Computed values

Compound	Space group	System	Theory	Remark	Formation energy [eV/atom]
LaAg2Ga2	I4/mmm	-	LAK	doubtful: it includes the strain energy of another functional's geometry	-0.37
YRu12B6	R-3m	-	HSE	-	-0.30
Rh3Co13	Cmm2	-	MACE-MPA-0 (machine-learned potential)	-	0.03
La8Y2Sb2SeS3	C2/m	-	GGA-PBEsol	-	-1.16
TaW2Mo5	P4/mmm	-	r²SCAN	-	-0.08
KBrCl6	C2/m	-	GGA-PBEsol	doubtful: it relaxed to a cell whose proportions differ from the given one's by over 8%	-0.61
InTaO4	Cmc21	-	r²SCAN	-	-2.51
La2Au6In	Fm-3m	-	HSE	doubtful: it includes the strain energy of another functional's geometry	-0.57
Sr2Ca3Ir2	C2/m	-	HSE	-	-0.19
ZrTaCSn	P3m1	P3m1 chemical order, 17% hetero-pairs	GGA-PBEsol	-	-0.66
Mg3SnSeTe3	R3m	-	rSCAN	doubtful: it includes the strain energy of another functional's geometry	-0.85
CrRhF6	P-31c	-	GGA-PBEsol	-	-2.05
BiCrO3	R3c	-	HSE	not the ground state; doubtful: it includes the strain energy of another functional's geometry	-1.74
Mg4CuZnGa2	R-3m	-	PET-OMat-S (machine-learned potential)	-	-0.08
Co2NiIn	P4/mmm	-	LDA	-	0.12
NbRuCo4	F-43m	-	LDA	doubtful	-0.12